Simulation summary

Q: What does sX-LDA give for an Y_{Sr} center in Ag2 Mg6 Sr1 in P4/mmm, no. 123 (1 in every 4 substituted)?
A: The density of states within about 0.4 eV of the Fermi level is 0.413 states/eV per atom.

Q: What does r2SCAN give for a B1 Ge1 Na1 O4(100) slab in I-4, no. 82 (thickness t = 12.1 Å)?
A: The electron affinity is 3.92 eV.

Task: estimate the N12 result for a film with its surfaces parallel to the (001) planes of Ge1 Ir1 Se1 (~14 Å thick, indexed on the ordered crystal's axes, outermost Se replaced by S).
Answer: work function 4.45 eV

Q: What does r2SCAN give for a Ni_{Co} center in Au1 Co1 K2 O4 in Pm, no. 6 (1 in every 4 substituted)?
A: The theoretical gap between filled and empty levels is 0.342 eV.

Task: estimate the PBEsol result for a Co1 Si1 V1(11-20) slab in P6_3mc, no. 186 (thickness t = 3.9 Å).
Answer: work function 4.78 eV

Task: estimate the r2SCAN result for V3GeO8 in Immm.
Answer: volume 9.7 Å³ per atom

Task: estimate the revTPSS result for a neutral V_{Si} center (site 1 of 2) in Ge7 Si4 Sn3 in R3, no. 146 (periodic cell with 28 atoms) (remark: doubtful).
Answer: net spin moment of the cell 0.496 μB and largest spin moment on one atom 0.100 μB

Task: estimate the MEAM (force field) result for Ni5 Ti3 in Amm2, no. 38.
Answer: shear modulus (Hill average) 58.63 GPa, Young's modulus (Hill average) 154.2 GPa, highest zone-centre vibration of the computed cell 335.2 cm⁻¹, energy of mixing from Ti and Ni in the P63/mmc structure -347.1 meV/atom, Poisson's ratio (Hill average) 0.315 and longitudinal speed of sound in a polycrystal 5.543 km/s